Calculated properties

Q: What does DFT (r2SCAN) give for P substituting for B in CrB-type nickel monoboride (1 out of 12)?
A: The lattice parameter a is 2.981 angstrom, the unit-cell edge length b is 7.365 angstrom, the lattice constant c is 3.003 angstrom, the mean dopant-site bond length (CN = 2) is 1.949 angstrom and the lattice volume change on a per-atom basis is 4.383 %.

Q: What does DFT (r2SCAN) give for Bi substituting for Cd in AgCuCdSiSe4 [I-4] (1 in 4)?
A: The lattice parameter a is 5.976 angstrom, the lattice constant c is 10.93 angstrom, the mean dopant-site bond length (CN = 4) is 2.854 angstrom and the lattice volume change on a per-atom basis is 1.915 %.